Simulation summary

formula	space group	case	functional	remark	formation energy [eV per atom]
rhombohedral GeBiSbSe₄	R3m, No. 160	2D sheet, 1 monolayer	r2SCAN+rVV10	doubtful: it includes the strain energy of another functional's geometry	-0.24
monoclinic Hf₂TaNbC₄	C2/m, No. 12	-	PBE	-	-0.85